Simulation summary

DFT-PBE run on Mg2HgZnTe4 [R3m], (11-20) surface, 4.6 Å film finished: calculated bandgap = 2.12 eV
PET-OMat-S (machine-learned potential) run on InAl2As3 [P3m1], Si substituting for Al (site 2 of 2), 1 in 8 finished: ΔE_sub = 1.45 eV
DFT-PBE run on PtAl2(100) surface [I4/mcm], 9.1 Å film finished: E_vac − E_F = 4.33 eV
PET-OMat-S (machine-learned potential) run on Bi5Sb3S6Se6, freestanding sheet (remark: doubtful: it includes the strain energy of another functional's geometry) finished: mixing enthalpy ΔH_mix with respect to Bi4S3Se3 and Sb4S3Se3 in the same 2D structure = 3.157 meV atom⁻¹
PET-MAD-S 1.6 (machine-learned potential) run on Sc2InY2N5 [Immm] finished: cell volume per atom = 13.0 Å3/atom
PBE+D3(BJ) run on trigonal Se [P3221], Te substituting for Se, 1 in 27 finished: unit-cell edge length a = 4.075 angstrom, unit cell dimension c = 5.168 angstrom, mean distance between the dopant and its 2 nearest neighbours = 2.632 angstrom, relative variation of the volume per atom = 1.339 %
DFT-r2SCAN run on Ga3AsSb2(100) surface [I-4m2], 8.5 Å film finished: mean NN distance = 2.547 angstrom, z_max − z_min of the slab's atomic positions = 7.006 angstrom, shortest interatomic distance = 2.427 angstrom
DFT-PBEsol run on BiSbRuFeO6 [R3] finished: ΔE_f = -1.13 eV atom⁻¹
DFT-PBEsol run on Cd4Hg2Se5S [P3m1] (remark: doubtful: the k-mesh, or the interpolation on it, may be too coarse) finished: Hill shear modulus = 13.97 GPa, E_VRH = 38.54 GPa, elastic modulus C11 = 75.73 GPa, elastic modulus C12 = 45.54 GPa, ν_VRH = 0.379, longitudinal sound speed in the polycrystalline material = 3.357 km/s
DFT (LDA) run on ordered Ti0.5Zr0.5S2 [P3m1], neutral Ti vacancy, 24-atom cell finished: calculated electronic gap between occupied and empty levels = 0.000 eV
DFT-PBE run on B33 HfNi [Cmcm], (001) surface, 10.2 Å film finished: density of electronic states g(E) within roughly 0.2 eV on either side of the Fermi level = 0.799 states/eV per atom
DFT-PBE run on CeHfN2 [P4/mmm], (110) surface, 9.5 Å film (remark: doubtful: it includes the strain energy of another functional's geometry) finished: surface formation energy = 0.76 J/m²
DFT-PBEsol run on HfCoSi [F-43m], Zr substitutional on Hf, 1 in 8 finished: net magnetic moment of the simulation cell (spin only) = 6.564 Bohr magnetons, maximum spin magnetic moment on a single atom = 0.423 Bohr magnetons
r2SCAN+rVV10 run on NiO8ICl [R3], sheet, 1 layer finished: net magnetization = 0.18 μ_B/atom
DFT-PBEsol run on InGa2P3(10-10) surface [P63mc], 10.2 Å film finished: calculated minimum direct energy gap = 0.997 eV
DFT-PBEsol run on SnSi5(11-20) surface [P3m1], 7.9 Å film, hydrogen-capped finished: E_vac − E_VBM = 4.66 eV